According to r²SCAN+rVV10, the reaction Mo(C6H6)2 → C12H11Mo* + H* (by C-H scission, on the surface's metal atoms) on clean (100) surface of TiN (A = 1.16 nm² per cell) has a Bader charge of the reacting Ti atom at the transition state of 1.91 e, a Bader charge of the reacting C atom at the transition state of -0.28 e and a Bader charge of the reacting H atom at the transition state of -0.13 e.